DFT results

tetragonal Ca2HfRuO6 (P4/mmm)
functional: PBE
ρ: 5.849 g cm⁻³
⟨d_NN⟩: 2.148 angstrom
lattice constant a: 4.016 angstrom
unit-cell parameter c: 8.023 angstrom
average distance from the Ca site to its 12 nearest neighbors: 2.839 angstrom

BaSrHfNbO6 (F-43m)
functional: PBE
ρ: 6.957 g cm⁻³
⟨d_NN⟩: 2.222 angstrom
lattice constant a: 8.270 angstrom
average distance from the Nb site to its 6 nearest neighbors: 2.040 angstrom

cubic Cs2AgYCl6 (Fm-3m), biaxial ε_∥ = +2%, (001) plane
functional: PBEsol
ρ: 3.724 g cm⁻³
⟨d_NN⟩: 2.830 angstrom
minimum distance from Cl to its nearest neighbors: 2.581 angstrom
maximum distance from Cl to its first-shell neighbors: 2.770 angstrom
ε_⊥ (normal to the (001) plane): -1.879 %

GeO2 (P41212)
functional: LDA
ρ: 4.200 g cm⁻³
⟨d_NN⟩: 1.741 angstrom
lattice constant a: 4.842 angstrom
unit-cell parameter c: 7.059 angstrom
average distance from the Ge site to its 4 nearest neighbors: 1.742 angstrom
expt.: a = 4.99, c = 7.06 Å (α-cristobalite type); GeO2 (tetragonal, P42/mnm): density 6.24 g/cm³

SbB3N4 (P-6m2)
functional: rev-vdW-DF2
ρ: 3.856 g cm⁻³
⟨d_NN⟩: 1.737 angstrom
lattice constant a: 3.007 angstrom
unit-cell parameter c: 11.56 angstrom
average distance from the Sb site to its 3 nearest neighbors: 1.736 angstrom

trigonal LiYSeTe (P3m1)
functional: PBE
ρ: 4.799 g cm⁻³
⟨d_NN⟩: 2.902 angstrom
lattice constant a: 4.160 angstrom
unit-cell parameter c: 6.982 angstrom
average distance from the Y site to its 7 nearest neighbors: 3.040 angstrom

trigonal RuCo2 (P-3m1)
functional: PBE
ρ: 10.06 g cm⁻³
⟨d_NN⟩: 2.513 angstrom
lattice constant a: 2.589 angstrom
unit-cell parameter c: 6.225 angstrom
average distance from the Co site to its 12 nearest neighbors: 2.563 angstrom

cubic RbSrLaMoO6 (F-43m)
functional: PBE
ρ: 5.228 g cm⁻³
⟨d_NN⟩: 2.202 angstrom
lattice constant a: 8.619 angstrom
average distance from the Mo site to its 6 nearest neighbors: 1.933 angstrom

tetragonal Cs2AuTlI6 (P4/mmm)
functional: r²SCAN
ρ: 5.417 g cm⁻³
⟨d_NN⟩: 3.166 angstrom
lattice constant a: 6.081 angstrom
unit-cell parameter c: 11.84 angstrom
average distance from the Tl site to its 6 nearest neighbors: 3.093 angstrom

orthorhombic Cu2GeSe3 (Imm2)
functional: PBEsol
ρ: 5.674 g cm⁻³
⟨d_NN⟩: 2.378 angstrom
expt.: density 5.57 g/cm³

orthorhombic SbAlPAs (Pmm2)
functional: PBE
ρ: 3.933 g cm⁻³
⟨d_NN⟩: 2.497 angstrom
lattice constant a: 4.000 angstrom
b: 4.357 angstrom
unit-cell parameter c: 6.168 angstrom
average distance from the Sb site to its 4 nearest neighbors: 2.760 angstrom

orthorhombic In2TeO (Ima2)
functional: r²SCAN
ρ: 5.155 g cm⁻³
⟨d_NN⟩: 2.394 angstrom
lattice constant a: 6.243 angstrom
b: 9.525 angstrom
unit-cell parameter c: 8.088 angstrom
average distance from the O site to its 2 nearest neighbors: 2.117 angstrom